Calculated properties

1. amorphous Ga-Zn oxide (Ga:Zn = 1:1), Ga atom (bonded to 4 O; 3.26 Å from the defect) at interstitial H (charge -1; as a hydroxyl; nearest metals Ga at 2.4 Å, Zn at 2.4 Å, Ga at 2.7 Å, Ga at 2.8 Å and Ga at 2.8 Å): r2SCAN meta-GGA (remark: not checked against measurements; a learned potential made the glass; metals trap two of the electrons, and in HSE06 such forms are almost never as stable as charge +1; includes a lasting rearrangement of the glass; without the cell's charged background, about 0.2 eV higher per unit of positive charge; with the core hole its sign may differ) Ga 1s BE shift (initial state only) vs. mean Ga BE of the defect-free film 0.09 eV, Ga 1s BE shift (initial state only, same atom, defective minus pristine) -0.03 eV
2. substitutional nitrogen impurity (N_O) in amorphous In-Ga-Zn-O of composition In:Ga:Zn = 2:1:1, charge +1, as N bonded to an O, with O bonded to Ga at 1.83 Å, and N bonded to Zn at 1.88 Å, Ga at 1.91 Å, In at 2.23 Å: r2SCAN meta-GGA (remark: a learned potential made the glass) O–N bond length 1.474 Å, highest harmonic vibrational frequency of the defect atoms (host fixed) 894 cm^-1, AIM charge q(O) of that atom -0.85 e, AIM charge q(N) of that atom -0.89 e
3. dissociative electron attachment to gas-phase SnHBr yielding SnH⁻ + Br: CCSD(T)//ωB97X-D3(BJ) (remark: not checked against measurements) minimum energy thermochemically required for the reaction at 0 K 2.09 eV
4. wurtzite Al$_{0.67}$Sc$_{0.33}$N with 16.7% B on the cation sublattice, (0001) monodomain film, in-plane biaxial strain -1%, a single quasi-random Al$_{24}$Sc$_{16}$B$_8$N$_{48}$ configuration: DFT (PBEsol) (remark: not checked against measurements) piezoelectric tensor component e$_{33}$ 2.31 C m⁻², piezoelectric tensor component e$_{31}$ -0.69 C m⁻², piezoelectric tensor component e$_{15}$ -0.25 C m⁻², effective piezoelectric stress coefficient e$_{31}$,f of a clamped film -2.09 C m⁻²
5. dissociative ionization of gaseous Ni(NH$_2$)$_2$ by electron impact to give Ni(NH$_2$) + NH$_2$⁺ + 2 e⁻: ωB97M-V//ωB97X-D3(BJ) (remark: not checked against measurements) minimum energy thermochemically required for the reaction at 0 K 14.40 eV
6. H$_2$O adsorbed on Cl-terminated Ge(100)-(2×1) with one Cl per dimer atom, coverage 0.78 × 10¹⁴ cm⁻², molecular state: r2SCAN+rVV10 (remark: not checked against measurements) adsorption energy (negative if bound) -0.58 eV
7. freestanding (-101)-oriented monoclinic HfO$_2$ (P21/c) thin film with a thickness of 12 cation layers, pristine surface: r2SCAN+rVV10 (remark: not checked against measurements; the k-mesh can miss a band edge) EA (bulk band edge, mean of both faces) 2.44 eV
8. 2H-MoS2 [P63/mmc], Al on Mo's site: DD-RSH-CAM (remark: a lower state may be missing; this method missed its lab check) lowest stable net charge -2 e